Computed values

CdOsBr6 [C2/m]; r2SCAN+rVV10; density-of-states mass md* for holes: 6.3 m0; effective density of states at the valence band edge at 300 K: 3.9e+20 cm⁻³; energy separation to the next valence band of the same spin: 0.34 eV
C8H14N4NiO8 [C2/c]; r2SCAN+rVV10; enthalpy of formation: -0.65 eV/atom